DFT results

| Crystal | Symmetry | Case | Method | Remark | Result |
|---|---|---|---|---|---|
| transition state of fluorine in-diffusion at the Co–Si-terminated CoSi2(110) surface | - | the most weakly bound atom of an adsorbed layer of 9.9 F atoms/nm² (8 per cell), with the others left on the surface, between its most stable site up to 2.15 Å deep and that 2.15 to 4.3 Å deep | rev-vdW-DF2 | the layer reconstructs the surface, and other reconstructions may be lower | vertical offset of F above the highest atoms of the clean substrate -2.24 Å; distance between F and the closest Si atom 1.79 Å; distance between F and the closest Co atom 1.97 Å; distance from F to its nearest F neighbor in the adlayer 4.74 Å; net charge on fluorine (Bader partitioning) -0.90 e |
| NH3-promoted aqueous hydrolysis of the Si-Si bond of SiH(OH)2-SiH3 (Si cluster model) | - | 3 further explicit waters, etchant at 1 mol/L, an alternative to the lowest path found, associative path | PBE0-D3(BJ)/SMD//B3LYP-D4 | this method missed its lab check | ΔG‡ at 25 °C (maximum rise in G from the reactants or any prior minimum) 49.7 kJ mol⁻¹ |
| a-HfO2, initially bare, after adding HBr at 5.0 nm⁻² | - | recoil ejection of H2O from the surface, kick along the outward normal to the group H2O as a whole, which has 1 O-Hf bond to the surface and whose O lies 3.60 Å below the highest atom, 1.19 nm² cell at 0 K | r2SCAN molecular dynamics | not checked against measurements; may be off, as the trajectory didn't conserve energy well; it probably has to squeeze past another atom; a learned potential made the glass; the threshold for a recoil of one of its atoms alone could be quite different | threshold recoil energy E_th 4.00 eV; threshold recoil energy normalized to the frozen-atom removal energy 2.56 |
| wurtzite GaN | P63mc | Mn on Ga's site next to interstitial Li, charge 0, spin 5/2, about Cs symmetry, nucleus: N with 1 Li at 1.94 Å, 3 Ga at 1.94 to 1.95 Å and 1 Mn at 2.15 Å, 2.15 Å from the atom with the most spin | r2SCAN on HSE06 geometries | in a test radical the isotropic part was over 25% off the all-electron value | ¹⁴N isotropic hyperfine coupling constant 3.77 MHz; ¹⁴N anisotropic hyperfine constant b (A∥ = a + 2b) 0.43 MHz |